Relaxed structures from a DFT study of an O vacancy holding one H in amorphous In-La oxide (In:La = 5:1)

They can include metastable forms and reference structures, such as a clean host or a free molecule. Learned potentials proposed many of the starting structures, and made any amorphous part.

A periodic cell (HIn50La10O89, charge +1), relaxed in HSE06:
150
Lattice="12.7858 0 0 0 12.7858 0 0 0 12.7858" pbc="T T T"
O 8.845 2.189 0.043
In 0.48 5.755 0.233
La 8.317 7.462 0.185
O 9.384 11.897 0.318
In 3.885 3.629 0.352
O 1.76 1.007 0.53
O 12.066 4.105 0.552
O 12.206 7.573 0.849
In 7.043 11.083 0.819
In 0.404 12.121 0.783
In 1.182 8.765 0.924
O 6.599 0.308 1.027
O 5.072 10.406 1.166
O 6.072 3.015 1.25
O 4.374 5.354 1.388
O 11.352 1.324 1.539
La 4.271 7.699 1.464
In 6.427 5.039 1.604
O 1.809 6.602 1.573
O 8.188 9.589 1.587
O 12.424 10.303 1.585
In 10.23 10.403 1.617
O 9.63 3.798 2.006
O 6.59 7.123 2.117
O 9.536 6.739 2.194
La 8.898 1.298 2.316
O 3.834 12.775 2.278
O 3.516 2.812 2.391
In 5.319 1.478 2.47
In 11.653 3.293 2.518
O 2.462 9.36 2.463
In 2.084 1.275 2.641
In 11.478 7.279 2.941
O 0.716 12.453 2.855
In 4.115 10.766 3.009
La 2.147 4.9 3.113
O 9.924 12.004 3.146
O 12.237 5.256 3.33
In 8.306 8.377 3.255
O 10.378 9.118 3.322
O 0.677 2.658 3.457
In 9.016 5.166 3.461
In 0.687 10.404 3.524
O 6.981 4.56 3.565
In 11.665 0.342 3.703
O 6.909 1.466 3.794
O 3.418 6.548 3.931
O 10.404 2.042 4.041
O 4.794 8.867 3.966
O 0.466 8.351 4.195
O 7.863 10.017 4.495
O 8.006 6.873 4.569
In 2.7 8.404 4.578
O 5.178 11.621 4.64
H 3.48 1.637 4.676
O 2.462 10.601 4.709
O 2.694 1.083 4.771
La 5.628 6.458 4.821
O 11.954 11.072 4.786
In 9.816 10.667 4.952
In 6.571 3.254 5.132
O 10.832 6.86 5.083
O 9.8 4.487 5.335
O 1.376 4.583 5.425
In 6.006 9.814 5.409
In 12.001 5.123 5.53
O 12.407 0.878 5.617
In 0.928 2.481 5.725
La 7.107 0.053 5.855
In 12.067 8.307 5.949
In 3.475 12.047 5.897
In 10.074 2.389 6.079
In 8.954 6.214 6.248
O 9.441 12.416 6.168
O 7.049 5.1 6.32
O 7.944 2.327 6.399
O 4.227 5.125 6.606
O 2.839 7.862 6.615
O 6.052 8.042 6.598
O 10.31 9.329 6.565
In 12.556 11.849 6.576
In 4.319 2.646 6.655
O 11.927 3.319 6.744
In 2.263 5.816 6.905
O 0.06 6.559 6.947
O 4.811 0.469 6.972
O 6.89 10.776 7.043
O 1.744 12.163 7.174
O 2.356 2.394 7.291
O 0.12 9.679 7.331
O 3.959 10.44 7.394
In 5.882 5.185 7.988
O 8.67 7.204 7.958
In 4.464 8.293 8.005
In 7.702 9.038 7.986
In 2.003 10.044 8.001
O 9.787 1.916 8.23
O 7.405 0.333 8.314
O 11.437 11.804 8.267
In 9.39 12.452 8.335
O 5.487 3.121 8.354
In 7.654 2.464 8.619
In 11 9.551 8.551
In 2.019 0.835 8.66
O 1.767 5.517 8.909
La 5.463 11.824 8.852
O 10.943 4.873 9.028
In 12.567 6.172 9.034
In 11.414 2.861 9.054
O 5.955 9.353 9.098
O 9.047 10.276 9.072
O 4.958 6.536 9.245
O 7.603 4.673 9.37
O 11.047 7.609 9.445
O 2.781 8.588 9.375
O 0.27 1.545 9.586
In 9.294 6.15 9.699
O 1.522 11.3 9.738
O 3.695 0.762 9.813
In 12.325 11.959 10.139
In 4.747 2.506 10.223
O 9.987 12.523 10.406
O 6.739 1.876 10.459
O 11.605 10.014 10.566
La 2.958 6.311 10.711
O 7.738 7.343 10.67
In 6.38 5.724 10.962
In 2.541 9.901 11.011
O 4.47 10.746 11.014
O 0.342 6.654 11.112
In 5.883 9.072 11.09
O 10.973 2.751 11.204
O 4.681 4.425 11.159
In 9.394 10.643 11.201
In 11.45 7.94 11.541
O 10.084 6.064 11.749
O 7.336 10.402 11.669
O 12.265 0.12 11.944
La 0.471 2.446 11.991
In 10.288 0.861 12.138
O 5.366 7.374 12.098
O 4.5 1.819 12.254
O 2.006 4.276 12.311
O 2.587 8.212 12.258
In 6.822 1.953 12.452
O 10.014 9.089 12.512
In 9.883 4.15 12.636
O 7.599 5.069 12.648
La 3.81 12.382 12.654
O 1.878 10.867 12.761

A periodic cell (HIn50La10O89, charge +1), relaxed in r2SCAN:
150
Lattice="12.7858 0 0 0 12.7858 0 0 0 12.7858" pbc="T T T"
O 1.773 10.956 0.007
La 8.331 7.451 0.089
In 0.469 5.789 0.206
In 3.813 3.732 0.319
O 9.326 11.971 0.312
O 12.149 4.072 0.507
O 1.779 1.089 0.61
O 12.207 7.636 0.823
In 1.136 8.915 0.891
In 0.315 12.291 0.872
In 6.969 11.159 0.95
O 4.999 10.417 1.159
O 6.659 0.373 1.316
O 4.497 5.343 1.399
O 8.181 9.594 1.433
O 11.473 1.184 1.488
La 4.22 7.685 1.474
In 6.561 5.056 1.637
O 1.807 6.535 1.582
In 10.208 10.448 1.571
O 12.376 10.384 1.609
O 6.452 2.953 1.654
O 9.714 3.691 1.828
O 6.584 7.2 2.062
La 8.959 1.244 2.166
O 9.511 6.816 2.174
O 3.461 2.932 2.334
O 3.895 0.071 2.39
In 11.729 3.174 2.416
O 2.425 9.377 2.482
In 2.168 1.298 2.846
In 5.236 1.708 2.808
In 11.475 7.403 2.906
O 0.78 12.469 2.954
La 2.131 4.868 3.149
In 4.117 10.79 3.051
O 9.939 12.022 3.102
In 8.203 8.444 3.159
In 9.493 5.099 3.316
O 11.869 5.191 3.331
O 10.297 9.168 3.295
O 0.656 2.645 3.49
In 0.676 10.403 3.54
O 7.349 4.901 3.57
In 11.675 0.322 3.709
O 3.404 6.57 3.877
H 7.633 1.706 3.987
O 10.435 2.057 3.985
O 4.79 8.889 3.97
O 0.382 8.313 4.153
O 7.771 10.348 4.25
In 2.694 8.404 4.604
O 5.157 11.641 4.702
O 5.485 2.345 4.822
La 5.613 6.484 4.786
O 2.423 10.573 4.764
O 11.905 11.075 4.754
O 7.699 7.554 4.878
In 9.737 10.704 4.909
O 2.698 1.297 4.967
In 7.348 3.422 5.025
O 10.7 6.853 5.028
O 9.604 4.462 5.324
O 1.24 4.557 5.398
In 6.114 9.768 5.398
In 11.853 5.048 5.577
O 12.224 0.878 5.713
In 0.936 2.398 5.773
In 3.391 12.163 5.835
La 6.973 0.117 5.915
In 11.981 8.281 5.929
In 10.195 1.957 6.123
In 8.836 6.347 6.091
O 9.452 12.527 6.15
O 6.995 5.134 6.268
O 4.148 4.789 6.434
O 8.049 2.264 6.544
In 4.14 2.512 6.481
O 10.276 9.389 6.541
O 2.847 7.708 6.586
In 12.498 11.788 6.575
O 5.923 8.047 6.689
O 11.861 3.259 6.77
In 2.238 5.688 6.863
O 12.735 6.527 6.905
O 4.724 0.465 7.065
O 6.951 10.744 7.063
O 1.677 12.198 7.13
O 0.116 9.655 7.265
O 3.923 10.459 7.406
O 2.262 2.46 7.455
In 5.776 5.044 7.912
O 8.656 7.188 7.911
In 4.373 8.317 8.042
In 1.967 10.116 7.978
In 7.593 8.949 8.104
O 5.473 2.981 8.225
O 11.375 11.717 8.269
In 9.326 12.362 8.342
O 7.353 0.285 8.36
O 9.812 1.764 8.351
In 11 9.519 8.56
In 2.02 0.796 8.712
In 7.679 2.433 8.697
O 1.733 5.497 8.867
La 5.384 11.81 8.908
In 11.437 2.849 8.99
O 10.915 4.851 9.011
In 12.534 6.164 9.001
O 4.877 6.452 9.14
O 9.023 10.198 9.138
O 5.861 9.361 9.218
O 7.545 4.641 9.324
O 10.991 7.582 9.409
O 2.676 8.629 9.379
O 0.22 1.492 9.57
In 9.274 6.12 9.63
O 1.563 11.474 9.675
O 3.628 0.817 10.013
In 12.311 11.934 10.127
In 4.771 2.532 10.197
O 10.002 12.402 10.398
O 6.737 1.893 10.546
O 12.066 9.855 10.453
O 7.745 7.336 10.593
La 2.91 6.344 10.674
In 6.337 5.761 10.881
In 2.333 9.975 10.999
O 4.273 10.834 11.034
O 4.656 4.446 11.118
O 0.341 6.647 11.069
O 11.012 2.764 11.164
In 5.634 9.229 11.246
In 9.13 10.693 11.239
In 11.502 8.003 11.468
O 10.101 6.073 11.723
O 7.094 10.635 11.69
O 12.279 0.143 11.9
La 0.544 2.449 11.9
In 10.296 0.869 12.015
O 5.291 7.382 12.043
O 2.014 4.356 12.197
O 2.537 8.278 12.26
O 4.61 1.937 12.388
O 10.018 9.173 12.373
In 9.908 4.128 12.509
In 6.772 2.008 12.594
O 7.563 5.047 12.58
O 8.845 2.172 12.693
La 3.734 12.493 12.71

A periodic cell (HIn50La10O89, charge +1), relaxed in HSE06:
150
Lattice="12.7858 0 0 0 12.7858 0 0 0 12.7858" pbc="T T T"
O 1.872 10.969 0.017
In 0.542 5.775 0.217
La 8.277 7.513 0.169
In 3.744 3.724 0.29
O 9.381 11.911 0.288
O 12.136 4.114 0.514
O 6.319 0.094 0.554
O 1.803 1.133 0.617
In 6.95 10.985 0.785
In 0.424 12.298 0.843
O 12.35 7.61 0.923
In 1.148 9.026 0.855
O 5.003 10.299 1.212
O 4.582 5.237 1.351
La 4.231 7.61 1.437
O 11.43 1.261 1.54
In 6.595 4.914 1.647
O 1.965 6.256 1.567
O 8.216 9.627 1.585
O 12.412 10.438 1.599
In 10.229 10.479 1.618
O 6.598 2.751 1.686
O 9.693 3.745 1.857
O 6.591 7.106 1.999
La 8.93 1.335 2.213
O 9.546 6.864 2.221
O 3.909 0.057 2.4
O 3.554 2.882 2.357
In 11.724 3.243 2.421
O 2.405 9.333 2.487
In 2.192 1.303 2.829
In 5.304 1.64 2.932
In 11.509 7.415 2.938
O 0.78 12.498 2.935
In 4.106 10.772 3.034
O 9.939 12.069 3.126
La 2.294 4.788 3.224
In 8.323 8.482 3.25
O 10.388 9.212 3.337
H 6.879 0.655 3.407
In 9.459 5.154 3.358
O 11.781 5.189 3.395
O 0.662 2.663 3.469
In 0.67 10.429 3.544
O 7.332 4.811 3.576
In 11.678 0.378 3.658
O 3.478 6.595 3.815
O 10.328 2.073 4.002
O 4.788 8.9 3.982
O 0.403 8.346 4.191
O 7.838 10.278 4.394
In 2.69 8.399 4.556
O 2.421 10.597 4.73
O 5.103 11.652 4.704
La 5.637 6.57 4.771
O 7.777 7.39 4.794
O 11.937 11.128 4.776
O 5.606 2.43 4.903
In 9.784 10.774 4.938
O 2.716 1.329 4.957
O 10.747 6.898 5.087
In 7.329 3.644 5.241
O 1.223 4.582 5.412
O 9.532 4.561 5.376
In 6.058 9.864 5.372
In 11.852 5.079 5.607
O 12.232 0.915 5.664
In 0.933 2.435 5.748
In 3.348 12.171 5.838
La 6.939 0.153 5.899
In 12.03 8.314 5.966
In 10.223 1.935 6.134
In 8.905 6.439 6.176
O 9.454 12.553 6.19
O 8.087 2.239 6.434
O 4.117 4.778 6.418
O 6.971 5.307 6.39
In 4.146 2.525 6.472
O 2.866 7.682 6.521
O 10.301 9.412 6.533
O 5.959 8.151 6.616
In 12.486 11.843 6.593
O 11.832 3.278 6.765
In 2.23 5.693 6.886
O 12.735 6.549 6.941
O 4.713 0.48 7.016
O 6.877 10.849 7.044
O 1.651 12.239 7.192
O 0.096 9.689 7.341
O 2.253 2.484 7.421
O 3.852 10.491 7.404
In 4.349 8.36 7.947
In 5.687 5.084 7.955
O 8.686 7.313 7.963
In 7.591 9.062 7.994
In 1.927 10.173 8.072
O 5.486 3.014 8.188
O 9.774 1.832 8.344
O 11.369 11.789 8.275
O 7.326 0.351 8.351
In 9.292 12.41 8.378
In 10.929 9.548 8.549
In 1.986 0.88 8.718
In 7.671 2.474 8.668
O 1.705 5.531 8.872
La 5.363 11.833 8.858
In 11.385 2.891 9.033
O 10.893 4.893 9.041
In 12.519 6.19 9.027
O 4.765 6.539 9.037
O 5.859 9.392 9.097
O 8.977 10.271 9.091
O 7.541 4.675 9.308
O 11.009 7.624 9.45
O 2.721 8.686 9.397
O 0.205 1.552 9.595
In 9.236 6.169 9.66
O 1.507 11.399 9.789
O 3.658 0.808 9.904
In 12.276 11.966 10.143
In 4.761 2.543 10.156
O 9.957 12.46 10.407
O 6.747 2.027 10.503
La 2.937 6.378 10.643
O 11.572 10.013 10.562
O 7.642 7.276 10.656
O 4.622 4.476 10.999
In 6.367 5.638 10.964
O 0.31 6.669 11.106
In 5.802 9.003 11.062
In 2.577 10.005 11.06
O 4.509 10.799 11.076
O 10.962 2.777 11.194
In 9.394 10.589 11.236
In 11.445 7.919 11.546
O 10.046 6.1 11.737
O 7.415 10.023 11.782
O 12.267 0.15 11.937
La 0.492 2.461 11.942
O 5.171 7.282 11.958
In 10.276 0.851 12.057
O 1.996 4.308 12.103
O 4.586 2.027 12.298
O 2.515 8.269 12.281
In 6.773 1.96 12.526
In 9.873 4.142 12.535
O 7.605 4.96 12.607
O 10.076 9.067 12.575
O 8.844 2.133 12.764
La 3.935 12.532 12.758
